compound  space group  system  theory  remark  result
Ti₄TaCo₅  #123  -  r²SCAN  -  calculated band gap 0.00 eV
ordered AlAs₀.₂₅Sb₀.₇₅  #38  -  PET-OMat-S (machine-learned potential)  -  bulk modulus 52 GPa
Hf₃TaO  #221  -  HSE06  -  energy of formation -1.03 eV per atom
Ba₂VO₄  #139  -  MACE-MPA-0 (machine-learned potential)  -  lowest optical phonon at the zone centre (negative if imaginary) 87.98 cm⁻¹
YLu₂F₃Br₆  #12  -1% uniaxial strain along [001]  CAM-B3LYP+SOC  -  calculated band gap 7.74 eV
ilmenite-type ZnSnO3  R-3  -  vdW-DF-cx  doubtful: it includes the strain energy of another functional's geometry  energy of formation -1.75 eV per atom
ordered AgIn₀.₅Ga₀.₅SeTe  #5  +3% biaxial strain in the (001) plane  r2SCAN+rVV10  -  energy relative to the unstrained cell 12.00 meV/atom; mean in-plane stress, positive in tension 2.213 GPa
Ba4SbI5  C2/m  -  HSE06  -  calculated band gap 2.07 eV
M-type LuTaO₄  -  -  r²SCAN  -  calculated smallest direct gap 4.756 eV
Sn₄Ge₂Si₃C₃  #1  -  optB86b-vdW  doubtful: it includes the strain energy of another functional's geometry  energy of mixing from Ge2SiC and Sn2SiC in the R3m structure 14.12 meV/atom
Ti₆Al₂N  #164  -  PBEsol  -  elastic constant C33 277.4 GPa; elastic constant C44 50.07 GPa; Poisson's ratio (Hill average) 0.389; longitudinal speed of sound in a polycrystal 6.334 km/s; transverse speed of sound in a polycrystal 2.696 km/s; elastic Debye temperature 369.8 K
Hf₂RuAu  #225  -  PBEsol  -  lowest optical phonon at the zone centre (negative if imaginary) 69.37 cm⁻¹
DyCuP₂  #119  -  PBEsol  -  energy of formation -0.88 eV per atom
ordered Zn₀.₅Cd₀.₅Se  #65  -  r2SCAN0  -  energy of mixing from CdSe and ZnSe in the P42/mnm structure 9.835 meV/atom
PbO2  C2/m  +3% uniaxial strain along [010]  HSE06  -  energy relative to the unstrained cell 6.652 meV/atom; uniaxial stress, positive in tension 4.644 GPa
Nowotny–Juza LiZnP  -  -  PET-OMat-S+D3(BJ) (machine-learned potential)  -  shear modulus (Hill average) 63.09 GPa; Young's modulus (Hill average) 147.2 GPa; elastic constant C11 146.7 GPa; elastic constant C12 37.21 GPa; elastic constant C44 69.36 GPa; Poisson's ratio (Hill average) 0.167
PdPtGeSi  #26  on the lattice of CoPtGeSi  r²SCAN  -  calculated band gap 0.00 eV
HfPt2Ge3  Pm  -  r2SCAN+SOC  doubtful: it includes the strain energy of another functional's geometry  energy of formation -0.34 eV per atom
Fr₂CsCuF₆  #225  -  LDA  -  net moment 0.20 μB per atom
Sn₇STe₆  #166  -  PET-OMAD-S (machine-learned potential)  -  volume 29.8 Å³ per atom
ordered Rb₀.₅K₀.₅Ba₀.₅Sr₀.₅I₃  #146  -  PBEsol  -  static permittivity 6.3
ordered In₀.₂₅Al₀.₇₅P₀.₅As₀.₅  #160  -  HSE06  -  calculated band gap 1.98 eV
ordered MgS₀.₂Te₀.₈  #44  -  SCAN+rVV10  -  mean electron mass 0.24 electron masses
LaY3Sb2Se2  Pm  -  HSE06  -  calculated band gap 0.00 eV